When Ti₂BiAlO₆ (P4/mmm, tetragonal) (at 7.5 GPa) is calculated with r²SCAN, the atomic volume is 11 A^3/atom.
When NaCaVF6 (P-31c) is calculated with r²SCAN, the magnetic moment per atom is 0.2 Bohr magnetons per atom.
When Zr₃N (R-3c, rhombohedral) ((0001) plane strained biaxially by -2.25%) is calculated with BLYP, the computed E_gap is 0.0 eV.
When VNbO₄ (P-42₁m, tetragonal) ((110) plane strained biaxially by -1.6%) is calculated with GGA-PBEsol, the magnetic moment per atom is 0.3 Bohr magnetons per atom.
When Sn₄SSe₂Te (Pm, monoclinic) is calculated with rev-vdW-DF2, the crystallographic density Dx is 5.850 g cm⁻³, the ⟨dNN⟩ is 2.765 angstrom, the unit cell dimension a is 4.582 angstrom, the b lattice parameter is 4.215 angstrom, the cell parameter along the c axis is 11.65 angstrom and the conventional unit cell angle β is 90.00 deg.
When double perovskite La₂CrFeO₆ (R-3, rhombohedral) (+3% uniaxial deformation along [1-100]) is calculated with GGA-PBEsol, the maximum local spin moment is 3.762 Bohr magnetons, the strain energy is 5.594 meV atom⁻¹ and the stress along the uniaxial loading direction (positive for tension) is 5.927 GPa.
When a two-dimensional crystal of Ga₄SeS₃ (uniaxially strained in-plane by +1.6%, normal to a shortest lattice vector) is calculated with r2SCAN+D3(BJ), the strain energy is 1.616 meV atom⁻¹ and the σ2D (uniaxial, tensile positive) is 1.284 N/m.
When La₂TiMnO₆ (Fm-3m, cubic) is calculated with WC, the density of states within about 0.2 eV of the Fermi energy is 0.285 states/eV per atom, the spin polarization near EF is -95.76 % and the maximum local spin moment is 1.215 Bohr magnetons.
When a two-dimensional crystal of tin(IV) sulfide (uniaxially strained by +2% along a shortest lattice vector) is calculated with r2SCAN+D3(BJ), the strain energy is 3.457 meV atom⁻¹ and the σ2D (uniaxial, tensile positive) is 1.399 N/m.
When Cd₂Zn₂S₃Se (P3m1, trigonal) ((0001) plane strained biaxially by +3%) is calculated with HSE06@PBE, the computed E_gap is 1.8 eV.
We ran MACE-MPA-0+D3(BJ) (machine-learned potential) on La₂ZnHfO₆ (Fm-3m, cubic) and found that its enthalpy of formation is -3.1 eV/atom.
When Sr₂HfSnO₆ (I4/m, tetragonal) is calculated with WC, the computed E_gap is 4.5 eV.
We ran PBE+U on Ba₂PdNiF₉ (P2₁, monoclinic) and found that its maximum local spin moment is 1.830 Bohr magnetons.
We ran GGA-PBE on GeSi2 (Imma) (at 6 GPa) and found that its computed min. direct gap is 0.850 eV.
When NbSnS4 (P-6m2) is calculated with rev-vdW-DF2, the enthalpy of formation is -0.7 eV/atom.
When In₄SeS₃ (P3m1, trigonal) is calculated with LDA, the enthalpy of formation is -0.6 eV/atom.